Computed values

Ti8PdZn3 (P4/mmm) by DFT-r2SCAN => unscreened intraband plasma energy 3.34 eV, smallest principal Drude plasma energy ħω_p 2.12 eV, energy of the lowest plasmon mode 15.30 eV, plasmonic quality factor −ε1/ε2 at 633 nm 0.03, solar-weighted absorptance of an optically thick sample 42 %, visible light transmittance of a 10 nm film 19 %
Eu2AuGe3 (Fmmm) by DFT-r2SCAN => unscreened intraband plasma energy 1.99 eV, smallest principal Drude plasma energy ħω_p 1.47 eV, energy of the lowest plasmon mode 13.25 eV, solar-weighted absorptance of an optically thick sample 53 %, visible light transmittance of a 10 nm film 24 %, hyperbolic spectral bandwidth Δ(ħω) 0.00 eV
Pt₅Ge₂ (P4/mmm) by DFT-r2SCAN => unscreened intraband plasma energy 2.44 eV, energy of the lowest plasmon mode 22.43 eV, solar-weighted absorptance of an optically thick sample 38 %, visible light transmittance of a 10 nm film 10 %, hyperbolic spectral bandwidth Δ(ħω) 0.00 eV, average interband dielectric loss factor ε″ over the 800–2500 nm band 26
Cu₂Zr₂Mg (P4/mbm) by DFT-r2SCAN => unscreened intraband plasma energy 2.78 eV, smallest principal Drude plasma energy ħω_p 2.06 eV, energy of the lowest plasmon mode 14.63 eV, plasmonic quality factor −ε1/ε2 at 633 nm 0.18, solar-weighted absorptance of an optically thick sample 42 %, visible light transmittance of a 10 nm film 26 %
BaSrNi2As4 (Amm2) by DFT-r2SCAN => unscreened intraband plasma energy 3.40 eV, smallest principal Drude plasma energy ħω_p 2.05 eV, energy of the lowest plasmon mode 14.28 eV, plasmonic quality factor −ε1/ε2 at 633 nm 0.05, solar-weighted absorptance of an optically thick sample 47 %, visible light transmittance of a 10 nm film 37 %
TiTaMnRh (P4mm) by DFT-r2SCAN => unscreened intraband plasma energy 4.38 eV, smallest principal Drude plasma energy ħω_p 4.06 eV, energy of the lowest plasmon mode 13.26 eV, solar-weighted absorptance of an optically thick sample 43 %, visible light transmittance of a 10 nm film 18 %, hyperbolic spectral bandwidth Δ(ħω) 0.00 eV
Zn₉Mg₄Ba (I4/mcm) by DFT-r2SCAN => unscreened intraband plasma energy 2.94 eV, smallest principal Drude plasma energy ħω_p 2.80 eV, energy of the lowest plasmon mode 11.13 eV, plasmonic quality factor −ε1/ε2 at 633 nm 0.41, solar-weighted absorptance of an optically thick sample 29 %, visible light transmittance of a 10 nm film 14 %
Zn₄PdBa₂Si₃ (P-4m2) by DFT-r2SCAN => unscreened intraband plasma energy 3.47 eV, smallest principal Drude plasma energy ħω_p 1.67 eV, energy of the lowest plasmon mode 12.12 eV, solar-weighted absorptance of an optically thick sample 47 %, visible light transmittance of a 10 nm film 19 %, hyperbolic spectral bandwidth Δ(ħω) 0.00 eV
Nb6WIn (Pm-3) by DFT-r2SCAN => unscreened intraband plasma energy 3.25 eV, energy of the lowest plasmon mode 20.34 eV, plasmonic quality factor −ε1/ε2 at 633 nm 0.20, solar-weighted absorptance of an optically thick sample 33 %, visible light transmittance of a 10 nm film 16 %, average interband dielectric loss factor ε″ over the 800–2500 nm band 73
CmAg₅ (F-43m) by DFT-r2SCAN => unscreened intraband plasma energy 3.85 eV, energy of the lowest plasmon mode 9.43 eV, plasmonic quality factor −ε1/ε2 at 633 nm 0.67, solar-weighted absorptance of an optically thick sample 34 %, visible light transmittance of a 10 nm film 32 %, average interband dielectric loss factor ε″ over the 800–2500 nm band 45
RuNi₄W (F-43m) by DFT-r2SCAN => unscreened intraband plasma energy 3.04 eV, energy of the lowest plasmon mode 9.51 eV, plasmonic quality factor −ε1/ε2 at 633 nm 0.21, solar-weighted absorptance of an optically thick sample 32 %, visible light transmittance of a 10 nm film 12 %, average interband dielectric loss factor ε″ over the 800–2500 nm band 74
PtMgO₂ (Cmmm) by DFT-r2SCAN => unscreened intraband plasma energy 4.87 eV, smallest principal Drude plasma energy ħω_p 0.50 eV, energy of the lowest plasmon mode 4.18 eV, transparency bandwidth above the plasmon resonance 0.59 eV, plasmonic quality factor −ε1/ε2 at 633 nm 0.85, solar-weighted absorptance of an optically thick sample 44 %